DFT results

Q: What does r2SCAN molecular dynamics give for the recoil ejection of MoF from the surface of molybdenum (110) (clean starting surface, added fluorine coverage 4.8 nm⁻²) (kick along the outward normal to the group MoF as a whole with ligands that it shared with its neighbours, which has 10 Mo-Mo, 1 Mo-F and 2 F-Mo bonds to the surface and whose Mo lies 1.37 Å below the highest atom, 0.84 nm² cell at 0 K, one trajectory after a recoil of 9.81 eV)?
A: The magnetic moment within the MoF's atomic spheres (at 14.33 fs) is 0.00 μB, the magnetic moment within the MoF's atomic spheres (at 29.41 fs) is 2.16 μB, the magnetic moment within the MoF's atomic spheres (at 46.13 fs) is 2.94 μB, the magnetic moment within the MoF's atomic spheres (at 63.99 fs) is 3.40 μB, the magnetic moment within the MoF's atomic spheres (at 86.7 fs) is 3.73 μB and the magnetic moment within the MoF's atomic spheres (at 112.85 fs) is 3.61 μB.